DFT results

Q: What does DFT (r2SCAN) give for P8 V1 W3 (space group Cm, no. 8)?
A: The d ln M/d ln V is 5.11 and the bulk modulus −V(∂P/∂V) is 183 GPa.